Computed values

| crystal | symmetry | system | functional | interatomic distance of the most elongated In-P neighbor pair at 0% strain in tension [Å] | interatomic distance of the most elongated In-P neighbor pair at 1% strain in tension [Å] | interatomic distance of the most elongated In-P neighbor pair at 2.5% strain in tension [Å] | interatomic distance of the most elongated In-P neighbor pair at 5% strain in tension [Å] | interatomic distance of the most elongated In-P neighbor pair at 7.5% strain in tension [Å] | interatomic distance of the most elongated In-P neighbor pair at 10% strain in tension [Å] |
|---|---|---|---|---|---|---|---|---|---|
| InP | P63mc | wurtzite phase, under uniaxial tensile stress in the [0001] direction | r2SCAN meta-GGA | 2.564 | 2.576 | 2.597 | 2.636 | 2.684 | 2.740 |